formula	case	functional	remark	result
gas-phase reaction Cr(CO)5(PEt3) → Cr(CO)4(PEt3) + CO	-	r2SCAN-D4//PBE0-D3(BJ)	this method missed its lab check	BDE at 298 K 196.8 kJ/mol
gas-phase reaction GaCl3(thf) → GaCl3 + THF	thf: tetrahydrofuran	r2SCAN-D4//PBE0-D3(BJ)	this method missed its lab check	BDE at 298 K 116.0 kJ/mol
the gas-phase reaction Li(OH) → Li + OH	-	ωB97M(2)//PBE0-D3(BJ)	not checked against measurements	BDE at 298 K 423.9 kJ/mol
the gas-phase reaction Ge(nacnac)2 → Ge(nacnac) + nacnac	nacnac: N,N'-dimethyl-2,4-pentanediiminato	r2SCAN-D4//PBE0-D3(BJ)	not checked against measurements; a ground state's spin is unsure	BDE at 298 K 126.4 kJ/mol
gas-phase reaction Ti(NMe2)3(hmds) → Ti(NMe2)3 + hmds	hmds: bis(trimethylsilyl)amido	r2SCAN-D4//PBE0-D3(BJ)	not checked against measurements	BDE at 298 K 399.9 kJ/mol
the gas-phase reaction AuCl(PMe3) → AuCl + PMe3	-	CCSD(T)//PBE0-D3(BJ)	-	BDE at 298 K 294.6 kJ/mol
the gas-phase reaction Y(OEt)3 → Y(OEt)2 + OEt	-	r2SCAN-D4//PBE0-D3(BJ)	not checked against measurements	BDE at 298 K 430.2 kJ/mol
gas-phase reaction Ti(OMe)3(OiPr) → Ti(OMe)3 + OiPr	-	r2SCAN-D4//PBE0-D3(BJ)	not checked against measurements	BDE at 298 K 403.0 kJ/mol
the gas-phase reaction MoO2(iPr-amd)2 → MoO(iPr-amd)2 + O	iPr-amd: N,N'-diisopropylacetamidinato	PBE0-D3(BJ)	not checked against measurements; the functionals disagree widely	BDE at 298 K 507.6 kJ/mol; ΔS(298 K, 1 bar) for the reaction 143 J/(mol K)
gas-phase reaction MoCl(OiPr)4 → MoCl(OiPr)3 + OiPr	-	ωB97M(2)//PBE0-D3(BJ)	not checked against measurements	BDE at 298 K 299.1 kJ/mol
gas-phase reaction GaHCl2 → GaCl2 + H	-	CCSD(T)//PBE0-D3(BJ)	not checked against measurements	BDE at 298 K 330.9 kJ/mol
gas-phase reaction Ge(allyl)2 → Ge(allyl) + allyl	-	CCSD(T)//PBE0-D3(BJ)	not checked against measurements; the program warned about an electronic state	BDE at 298 K 206.1 kJ/mol